r²SCAN with semicore states predicts that a Ga atom (bonded to 4 O at 1.82 to 1.89 Å) (the highest in coupling of 3 such) in melt-quenched amorphous InGaZnO4 (quench rate 270 K/ps) (pristine, quenched model 6) (remark: such values missed their lab check; a learned potential made the glass) has a C_Q(⁷¹Ga) of 34.1 MHz.